Compound, Symmetry, Case, Functional, Surface energy per unit area [J m-2]
KGeON(010) surface, Pca21, -, r2SCAN meta-GGA, 0.26
orthorhombic MnCoSi, Pnma, (112) surface, r2SCAN meta-GGA, 2.07
Ba2CaB6O12(10-11) surface, R-3, -, r2SCAN meta-GGA, 0.53
Gd2Co2Al(112) surface, Immm, -, r2SCAN meta-GGA, 1.25